DFT results

Calculations on amorphous Al0.5P0.5O1.45N0.36/InGaAs2 with dielectric-dependent PBE0 (remark: a learned potential made the glass; this method failed its lab check) yield a calculated E_g,ins of 7.375 eV.